First-principles data

HSE06 on r2SCAN geometries predicts that a Ga atom (bonded to 5 O; to 4 O without the defect; 2.49 Å from the defect) at interstitial H (charge -1; as a hydroxyl; nearest metals Ga at 2.2 Å, Ga at 2.5 Å, Ga at 2.7 Å, Zn at 2.8 Å and In at 3.0 Å) in amorphous InGaZnO4 (remark: such values missed their lab check; a learned potential made the glass; metals trap two of the electrons, and in HSE06 such forms are almost never as stable as charge +1; includes a lasting rearrangement of the glass; the sign means little, as η is near 1) has a ⁷¹Ga quadrupolar coupling constant C_Q of 19.2 MHz.